First-principles data

1. Na2HgSnS2Te2 in Fmm2, no. 42, +0.5% [001] uniaxial strain: HSE06 longest Na–neighbour distance in the first coordination sphere 2.737 Å
2. SnPt2S3Se3 in P3m1, no. 156, biaxially strained by -0.8% in the (0001) plane: LDA theoretical band gap 0.52 eV
3. AlB4NP4 in R3m, at 20 GPa: HISS cell volume per atom 10.4 Å³ per atom
4. ordered Sn0.6Si0.4 in R3m, no. 160, +1.6% strain along the [11-20] axis, no transverse cell relaxation: r2SCAN avg. NN distance rNN 2.582 Å, shortest Sn–neighbor distance in the first coordination shell 2.598 Å, longest Sn–neighbour distance in the first coordination sphere 2.854 Å